Simulation summary

Task: estimate the PBEsol result for a neutral Al-on-Ti antisite in TiAgAl3 (space group R3m) (35-atom cell).
Answer: N(E) within ~0.4 eV of E$_F$ 0.497 states/eV per atom

Q: What does LDA give for Al1 Cu2 Ga2 Ni1 Sc2 Zr1 (space group Amm2)?
A: The N(E) within ~0.4 eV of E$_F$ is 0.700 states/eV per atom.

Q: What does HSE06 give for a Cu-for-Ru substitution (Cu$_\text{Ru}$) (site 2 of 3) in Al7 Rh2 Ru5 (space group P2/m) (site fraction 1/10)?
A: The N(E) within ~0.4 eV of E$_F$ is 0.261 states/eV per atom.

Q: What does r2SCAN+SOC give for S substituting for P in WPO5 (space group C2/c) (1 in 4)?
A: The N(E) within ~0.4 eV of E$_F$ is 0.388 states/eV per atom.

Task: estimate the r2SCAN result for Al3 Hf1 Ni1 Pt2 Zr2 (space group Amm2).
Answer: N(E) within ~0.4 eV of E$_F$ 0.369 states/eV per atom

Task: estimate the HSEsol result for TaNbWAl9 (space group Fmm2).
Answer: N(E) within ~0.4 eV of E$_F$ 0.245 states/eV per atom

Q: What does HISS give for a neutral La-on-Pd antisite in La2Pd2In (space group P4/mbm) (30-atom cell)?
A: The N(E) within ~0.4 eV of E$_F$ is 0.542 states/eV per atom.

Q: What does LDA give for Co2 Ni1 O4 (space group I4$_1$/amd)?
A: The N(E) within ~0.4 eV of E$_F$ is 0.726 states/eV per atom, the spin polarisation of the electronic states near the Fermi level is -43.47 % and the largest on-site spin moment is 1.161 μ_B.

Task: estimate the SOGGA result for a Fe-for-Mo substitution (Fe$_\text{Mo}$) in Mo2 Rh1 Ta3 (space group P4/mmm) (site fraction 1/8).
Answer: N(E) within ~0.4 eV of E$_F$ 0.655 states/eV per atom, spin polarisation of the electronic states near the Fermi level 1.16 %, net magnetic moment of the simulation cell (spin only) 0.117 μ_B and largest on-site spin moment 0.184 μ_B

Q: What does PBEsol give for a Hf-for-Ta substitution (Hf$_\text{Ta}$) in Ge3 Si3 Ta2 Ti1 (space group C2) (doped with 16.7% hafnium)?
A: The N(E) within ~0.4 eV of E$_F$ is 0.275 states/eV per atom.

Task: estimate the WC result for Ta4 V3 (space group C2/m).
Answer: N(E) within ~0.4 eV of E$_F$ 1.493 states/eV per atom

Q: What does HSE06 give for a Hf-for-Ta substitution (Hf$_\text{Ta}$) (next to 4 Ir and 4 Mo) in Ir1 Mo3 Ta4 (space group Pmmm) (doped with 12.5% hafnium) (remark: doubtful: the average over energy may be far from the value at the Fermi level itself, and can even change the other way)?
A: The N(E) within ~0.4 eV of E$_F$ is 0.459 states/eV per atom.

Task: estimate the HSEsol result for a Pb-for-Ge substitution (Pb$_\text{Ge}$) in Cu2 Ge1 S3 (space group Imm2) (site fraction 1/5).
Answer: N(E) within ~0.4 eV of E$_F$ 0.143 states/eV per atom

Task: estimate the HLE17 result for Pb substituting for Ir in LaIrSiN (space group P4/nmm) (1 in 8).
Answer: N(E) within ~0.4 eV of E$_F$ 0.793 states/eV per atom

Q: What does PBEsol give for a neutral Y interstitial in Y8Ge3PS4 (space group R-3m) (32-atom cell)?
A: The N(E) within ~0.4 eV of E$_F$ is 0.296 states/eV per atom.

Task: estimate the r2SCAN+SOC result for Sb substituting for As in Zr5Pb3As (space group P63/mcm) (1 in 4).
Answer: N(E) within ~0.4 eV of E$_F$ 0.488 states/eV per atom

Task: estimate the LDA result for Cu substituting for Ni in La5Ni2Al (space group Fmmm) (1 in 8).
Answer: N(E) within ~0.4 eV of E$_F$ 1.099 states/eV per atom

Task: estimate the BEEF-vdW result for In1 Y4 Zn3 (space group R-3m).
Answer: N(E) within ~0.4 eV of E$_F$ 0.832 states/eV per atom

Task: estimate the BLYP result for Al1 Ni4 (space group C2/m).
Answer: N(E) within ~0.4 eV of E$_F$ 1.279 states/eV per atom

Q: What does HSE06 give for a Cd-for-vanadium substitution (Cd$_\text{V}$) in O4 V2 Zn1 (space group I4$_1$/amd) (site fraction 1/8) (remark: not the ground state)?
A: The N(E) within ~0.4 eV of E$_F$ is 0.002 states/eV per atom, the net magnetic moment of the simulation cell (spin only) is 13 μ_B and the largest on-site spin moment is 1.672 μ_B.

Q: What does r2SCAN give for a neutral Si vacancy (site 5 of 9) in SnGe4Si9 (space group R3m) (42-atom cell)?
A: The N(E) within ~0.4 eV of E$_F$ is 0.134 states/eV per atom.

Task: estimate the vdW-DF3-opt2 result for Co6 Ge4 Sc1 Si2 (space group P6/mmm).
Answer: N(E) within ~0.4 eV of E$_F$ 0.631 states/eV per atom

Q: What does HSE06 give for neutral antisite Ni on the Ga sublattice (Ni$_\text{Ga}$) in Ga1 Ni1 Zn1 (space group P4$_2$/mmc) (24-site supercell)?
A: The N(E) within ~0.4 eV of E$_F$ is 0.327 states/eV per atom.

Q: What does HSE06 give for Sr2PtCuAl4 (space group Pm)?
A: The N(E) within ~0.4 eV of E$_F$ is 0.368 states/eV per atom.